compound; space group; case; method; third-order force as a percentage of the second-order force for classical thermal displacements; percentage contribution of four-phonon processes to the scattering of heat-carrying phonons; Wigner coherence term as a percentage of total κ_L
CaGeO5Zr; P-1, triclinic; for T = 600 K; r²SCAN; 21; 19; 42
FeAlTeO6; P-31c; at 600 K; r2SCAN+U; 16; 6; 9